First-principles data

| crystal | method | remark | formation energy (against CH4(g) and H2(g)) [eV] |
|---|---|---|---|
| CH3CH adsorbed on Rh(211) | r²SCAN+rVV10//rev-vdW-DF2 | the same calculation in rev-vdW-DF2 missed its lab check; the slab's lower magnetic state isn't used | 1.01 |